Calculated properties

According to r2SCAN, Mg2SiO4 (magnesium orthosilicate) (space group Fddd) has a total energy with respect to the Fd-3m structure of 49.55 meV per atom.

At the WC level, Ti2C (space group Pbcn) (remark: doubtful: it includes the strain energy of another functional's geometry) shows a total energy with respect to the Fd-3m structure of 54.33 meV per atom.

At the SCAN level, calcium titanate-type magnesium aluminate (remark: doubtful: it includes the strain energy of another functional's geometry) shows a total energy with respect to the Fd-3m structure of 96.93 meV per atom.